Simulation summary

[sX-LDA] 1T-vanadium diselenide: largest spin moment on one atom = 2.094 μB
[HSE03] MnFe2ZnN (P4/mmm): largest spin moment on one atom = 3.455 μB